[r²SCAN+rVV10] H-terminated Si(111) (one H per surface Si atom), etch step (*Si)GeF3 + H2O(g) → *SiH + GeF3(OH)(g) (H2O breaking the last Ge-Si back bond), 1.15 nm² surface cell: d(Si–H) of the new bond in the product = 1.49 Å